DFT results

formula & space group & system & functional & remark & formation energy [eV] \\
\hline
Ag6Cu5Al & Amm2 & neutral Ag vacancy (next to 8 Ag, 2 Al and 2 Cu), 36-atom cell, from the pure elements & r2SCAN & - & 0.48 \\
AgPt$_{3}$La$_{2}$Si$_{4}$ & P-4m2, No. 115 & neutral Si vacancy defect (Vac$_{Si}$) (site 2 of 3), 40-atom cell, μ$_{i}$ = μ$_{i}$(pure element) & MACE-MPA-0 (machine-learned potential) & - & 1.53 \\
Zn$_{3}$RhCa$_{3}$ & P-1, No. 2 & neutral Zn vacancy defect (Vac$_{Zn}$) (7-fold site), 28-atom cell, μ$_{i}$ = μ$_{i}$(pure element) & PBEsol & - & 0.61 \\
Ga$_{7}$Zn$_{5}$La & C2, No. 5 & neutral O interstitial (O$_{i}$), 26-atom cell, μ$_{i}$ = μ$_{i}$(pure element) & PBEsol & - & -2.12 \\
Co$_{8}$MoNb$_{3}$ & Cm, No. 8 & neutral Co vacancy defect (Vac$_{Co}$) (site 2 of 6), 36-atom cell, μ$_{i}$ = μ$_{i}$(pure element) & SOGGA & doubtful: it includes the strain energy of another functional's geometry & 2.24 \\
Ti4Si2CN & P-3m1 & neutral N vacancy, 32-atom cell, from the pure elements & PET-OMat-S (machine-learned potential) & - & 4.10 \\
Pd$_{9}$HfSc$_{2}$ & P4/mmm, No. 123 & neutral Pd vacancy defect (Vac$_{Pd}$) (site 3 of 4), 24-atom cell, μ$_{i}$ = μ$_{i}$(pure element) & MS1 & doubtful: it includes the strain energy of another functional's geometry & 2.10 \\
TiSiNbGe$_{3}$ & C2, No. 5 & neutral Si antisite on the Nb site (Si$_{Nb}$), 36-atom cell, μ$_{i}$ = μ$_{i}$(pure element) & PBEsol & - & 3.85 \\
LiRuF6 & P312 & neutral H interstitial, 24-atom cell, from the pure elements & r2SCAN & - & -0.57 \\
SrBi2Al2O7 & R32 & neutral O vacancy (2-fold site), 48-atom cell, from the pure elements & HSE06 & - & 5.87 \\
Mo4Al3 & I4/mmm & neutral Mo vacancy (next to 6 Al and 8 Mo), 35-atom cell, Al-rich & HSE06 & doubtful: it includes the strain energy of another functional's geometry & 3.02 \\
Zr2NbPt9 & P4/mmm & neutral Nb-on-Pt antisite (site 4 of 4), 24-atom cell, from the pure elements & PET-MAD-S 1.6 (machine-learned potential) & - & 0.48 \\
MnCsO$_{6}$At & P312, No. 149 & neutral Li interstitial (Li$_{i}$), 27-atom cell, μ$_{i}$ = μ$_{i}$(pure element) & SOGGA & - & -1.71 \\
Ni$_{2}$CoRuSi$_{8}$ & I4/mmm, No. 139 & neutral Si vacancy defect (Vac$_{Si}$) (site 1 of 2), 24-atom cell, μ$_{i}$ = μ$_{i}$(pure element) & MACE-MPA-0 (machine-learned potential) & - & 1.54 \\
Sc10Ga3Bi3 & P-62m & neutral Bi interstitial, 32-atom cell, from the pure elements & PBEsol & - & -0.51 \\
W$_{3}$V$_{3}$N$_{4}$ & P4mm, No. 99 & neutral N vacancy defect (Va$_{N}$) (site 1 of 4), 40-atom cell, μ$_{i}$ = μ$_{i}$(pure element) & r2SCAN+SOC & doubtful: it includes the strain energy of another functional's geometry & 2.13 \\
Mo$_{3}$WC$_{2}$ & P2, No. 3 & neutral interstitial Mo (Mo$_{i}$), 24-atom cell, μ$_{i}$ = μ$_{i}$(pure element) & LDA & doubtful: it includes the strain energy of another functional's geometry & 5.40 \\
V2SnO6 & P-31m & neutral V vacancy, 27-atom cell, from the pure elements & PBEsol & doubtful & 4.14 \\
In$_{2}$Ca$_{5}$ & C2/c, No. 15 & neutral interstitial In (In$_{i}$), In-rich environment, 28 atoms per supercell & PBEsol & - & -0.41 \\
In$_{4}$P$_{3}$Sb & R3m, No. 160 & neutral P vacancy defect (Vac$_{P}$) (site 3 of 3), 32-atom cell, μ$_{i}$ = μ$_{i}$(pure element) & mBEEF & doubtful: it includes the strain energy of another functional's geometry & 2.05 \\
CaCu2GaGe & Imm2 & neutral Cu-on-Ge antisite, 25-atom cell, from the pure elements & r2SCAN & - & 1.12 \\
Ga2AlPSb2 & P1 & neutral Al-on-Ga antisite (site 3 of 4), 36-atom cell, from the pure elements & PBEsol & - & -0.18 \\
Ga$_{6}$Cu$_{6}$Zr & C2/m, No. 12 & neutral Ga vacancy defect (Vac$_{Ga}$) (site 3 of 3), 26-atom cell, μ$_{i}$ = μ$_{i}$(pure element) & MACE-MPA-0 (machine-learned potential) & - & 1.48 \\
LaAuS2 & Pbcm & neutral La vacancy, 32-atom cell, from the pure elements & MACE-MPA-0 (machine-learned potential) & - & 6.34 \\